Calculated properties

When gaseous HfF2(NMe2) (name: (dimethylamido)difluorohafnium) is calculated with binary-encounter-Bethe (BEB) theory on G0W0 levels//ωB97X-D3(BJ) (remark: not checked against measurements), the σ_ion (total, electron impact, 8 eV) is 0.181 Å², the σ_ion (total, electron impact, 10 eV) is 0.660 Å², the σ_ion (total, electron impact, 12 eV) is 1.26 Å², the σ_ion (total, electron impact, 15 eV) is 2.37 Å², the σ_ion (total, electron impact, 20 eV) is 5.43 Å² and the σ_ion (total, electron impact, 30 eV) is 9.94 Å².
When the C_O-Lu_Hf associate in monoclinic HfO2 in P21/c (charge +2, spin 1/2, on the O site with 3 Hf at a mean 2.08 Å, about C1 symmetry, nucleus: O with 4 Hf at 2.12 to 2.28 Å, 2.56 Å from the atom with the most spin) is calculated with HSE06, the oxygen-17 hyperfine interaction tensor eigenvalue closest to zero is -6.57 MHz, the intermediate-magnitude principal value of the ¹⁷O hyperfine tensor is -6.74 MHz, the principal component of A(¹⁷O) with the largest absolute value is -14.8 MHz and the core contribution to the ¹⁷O Fermi contact term is 1.68 MHz.
We ran r²SCAN+rVV10 on an MFM capacitor of tetragonal (P4mm) KNbO3 (001) with its Ir-terminated IrAl(001) top and bottom electrodes shorted (16 cation planes thick, ending in NbO2 below and KO above, CsCl-type IrAl strained to fit the film, abrupt single-domain model, polarized toward the top interface, reached by spontaneous reversal from the opposite polarity) (remark: not checked against measurements; the electrode is strained by up to 6.1%; sensitive to the k-mesh; carriers spilled into the film in r2SCAN+rVV10, so barriers and fields reflect a pinned band edge, not the interface) and found that its electric displacement at the centre of the film is 32.8 μC/cm2.
We ran binary-encounter-Bethe (BEB) theory on G0W0 levels//ωB97X-D3(BJ) on gaseous In(CF3) (name: (trifluoromethyl)indium) (remark: not checked against measurements) and found that its incident electron energy at maximum ionization cross section is 103 eV.
We ran optB86b-vdW on a 5-layer stack of MoSe2 in AbA BcB CaC BcB CaC stacking (sites lettered from the bottom, anions in capitals) (remark: not checked against measurements; sensitive to the choice of valence shells) and found that its interlayer distance between the facing atomic planes of layers 1 and 2 from the bottom is 3.167 Å, its interlayer distance between the facing atomic planes of layers 2 and 3 from the bottom is 3.167 Å, its interlayer distance between the facing atomic planes of layers 3 and 4 from the bottom is 3.169 Å and its interlayer distance between the facing atomic planes of layers 4 and 5 from the bottom is 3.169 Å.
When an ordered alloy with Zn on 1 of 8 Ga sites in GaAs in F-43m (neutral Ga7ZnAs8 cell of symmetry F-43m) is calculated with r2SCAN (remark: good to about 1 Å³), the ΔV per Zn atom vs. the undoped host is -1.6 Å^3.
When the interstitial-interstitial H–N complex in cubic Ir in Fm-3m (108-site supercell, H–N distance 2.08 Å, 2 shared host neighbors, H coordinated by 4 Ir and N by 4 Ir) is calculated with RPBE on rescaled r²SCAN geometries (remark: not checked against measurements), the binding energy (positive for attraction) is -0.283 eV.
We ran PBEsol (partly with r²SCAN force constants) + T-matrix and Boltzmann transport on interstitial F in zinc-blende AlAs in F-43m (charge -1, no free-carrier scattering) (remark: the same calculation in r2SCAN missed its lab check on dopants that give free carriers; the defect's scattering is probably a little low) and found that its lattice thermal conductivity at 300 K for a defect concentration of 1 × 10¹⁷ cm⁻³ is 70.4 W/m-K, its κL at 300 K with 1 × 10¹⁸ defects/cm³ is 69.3 W/m-K, its lattice thermal conductivity at 300 K for a defect concentration of 1 × 10¹⁹ cm⁻³ is 60.9 W/m-K, its lattice heat conductivity for 1 × 10²⁰ defects per cubic centimetre at 300 K is 34.7 W/m-K and its κ_lat(300 K) at a defect concentration of 1×10²¹ cm⁻³ is 13.5 W/m-K.
When diffusion of the Ti vacancy along the Σ5 (001) twist grain boundary in rock-salt TiN is calculated with PBEsol (remark: not checked against measurements), the defect segregation energy with respect to bulk TiN (negative = bound) is -0.89 eV.
When the silicon nitride wet-etch step in which water, aided by H3PO4, cleaves the Si-N bond of the model cluster Si(NH2)3-N(SiH3)2 in aqueous solution (associative pathway, 3 additional explicit waters, etchant concentration 1 mol/L) is calculated with PBE0-D3(BJ)/SMD//B3LYP-D4 (remark: this method missed its lab check; probably overstates the barrier, as another protonated group would leave first; another of the molecules may react from a side branch more easily; ωB97M-V's Si-N barriers are far below those from measured etch rates), the ΔG‡ at 25 °C (maximum rise in G from the reactants or any prior minimum) is 61.6 kJ mol⁻¹ and the log10 of the per-bond transition state theory rate in s⁻¹ at 25 °C in 1 M etchant is 2.0.
When β-Ga2O3 (C2/m) with Tl on 1.67% of the Ga sites (6.3×10²⁰ cm⁻³) (periodic array of neutral dopants, site beside 6 O, at the undoped r2SCAN lattice, site symmetry m) is calculated with r2SCAN (remark: not checked against measurements; another form is close in energy, and other methods may prefer it), the a-axis strain for a fully relaxed cell is 0.288 %, the εb, dopant-induced strain along b with the cell relaxed is 0.324 %, the strain along c* (normal to a and b) with the cell relaxed is 0.155 %, the Δa/a per unit doping concentration is 4.03 Å^3 and the calculated bandgap variation arising from impurity-induced lattice strain alone is -0.060 eV.
When the Au_Si-Cr_i associate in c-Si (total magnetic moment 2 μB for q = +1 and 3 μB for q = 0) is calculated with HISS (remark: may be a broken-symmetry spin state; this method missed its lab check), the (0/+1) CTL above the VBM is 0.37 eV and the (0/+1) CTL below the CBM is 1.06 eV.